[CCSD(T)//PBE0-D3(BJ)] the gas-phase reaction Pd(OAc)2 → Pd(OAc) + OAc (remark: not checked against measurements; the program warned about an electronic state): enthalpy of bond dissociation at 298 K = 359.4 kJ/mol
[CCSD(T)//PBE0-D3(BJ)] gas-phase reaction IrI3 → IrI2 + I (remark: not checked against measurements; a ground state's spin is unsure; spin-orbit coupling is treated only roughly; the program warned about an electronic state): enthalpy of bond dissociation at 298 K = 164.7 kJ/mol